First-principles data

Crystal; Case; Method; Remark; E_B(Hf 4f7/2) (adsorbate-free surface E_vac = 0, calibrated to one experimental line) [eV]
non-crystalline HfO2 carrying 6.7 OH per nm² of surface; "surface Hf atom (bonded to 6 O, and to O of the adsorbate; 3.0 Å below the adsorbate-free surface's top heavy atom) beside intact adsorbed MeOH, θ = 0.84 nm⁻²"; HSE06 ΔSCF on r²SCAN+rVV10 geometries; "its lab check passed, but had no case like this; one small patch, and a learned potential made the glass; its calibration, in a metal, may not carry over; less sure for a transition metal in a compound"; 20.93